Simulation summary

Compound	Case	Functional	Remark	Result
gaseous CrO(NMe2)2	name: bis(dimethylamido)oxochromium	ωB97M-V//ωB97X-D3(BJ)	not checked against measurements	adiabatic electron affinity 1.42 eV
gaseous Cu(nacnac)(C2H4)	name: (N,N'-dimethyl-2,4-pentanediiminato)(ethylene)copper	B2GP-PLYP-D3(BJ)//ωB97X-D3(BJ)	not checked against measurements; the ion is at best metastable	adiabatic electron affinity (the anion is rearranged) -0.94 eV; anion vertical detachment energy (the anion is rearranged) 1.37 eV
gaseous SF4Br	name: bromotetrafluorosulfur	CCSD(T)//ωB97X-D3(BJ)	not checked against measurements; a species has a lower, rearranged form; the neutral has a lower form; this method's vertical and adiabatic electronic energies are in an impossible order, so at least one is poor	adiabatic electron affinity 4.88 eV
gaseous Ni(OAc)	name: (acetato)nickel	CCSD(T)//ωB97X-D3(BJ)	not checked against measurements; a ground state's spin is unsure; this method's vertical and adiabatic electronic energies are in an impossible order, so at least one is poor	adiabatic electron affinity 0.50 eV
gaseous P(NH2)(OtBu)2	name: aminobis(tert-butoxy)phosphine	PBE0-D3(BJ)//ωB97X-D3(BJ)	not checked against measurements; the ion is at best metastable	adiabatic electron affinity (the anion is in loosely held pieces) -0.13 eV; anion vertical detachment energy (the anion is in loosely held pieces) 2.54 eV
gaseous Cr(CO)5(N2)	name: pentacarbonyl(dinitrogen)chromium	ωB97M-V//ωB97X-D3(BJ)	not checked against measurements	adiabatic electron affinity (the anion is in loosely held pieces) 1.13 eV; anion vertical detachment energy (the anion is in loosely held pieces) 2.26 eV
gaseous Si(allyl)Cl2	name: (allyl)dichlorosilicon	ωB97M-V//ωB97X-D3(BJ)	not checked against measurements	adiabatic electron affinity 2.47 eV